r2SCAN+rVV10 predicts that SiMe2Cl2 adsorbed on bare W(110) (molecularly adsorbed at 0.88 per nm²) (remark: at best metastable, as a reacted form is lower in r2SCAN+rVV10) has a shortest Cl-W bond length between adsorbate and surface of 2.73 Å, a largest change in Si-Cl bond length on adsorption of 0.033 Å and a largest change in Si-C bond length on adsorption of -0.011 Å.